DFT results

Crystal & Symmetry & Theory & Density [g/cm^3] \\
\hline
Ba2V2O5 & P4/mmm & r²SCAN+U & 5.88 \\
Ni2NdSb2 & I4/mmm & r2SCAN & 8.37 \\